Calculated properties

RbScCdBr6 (P312, trigonal)
functional: DFT (r2SCAN)
average volume per atom: 36.5 Å3/atom

Cu2Ge4Sb5As (Cm, monoclinic)
functional: hybrid DFT (HSE06)
calculated band gap Eg: 0.00 eV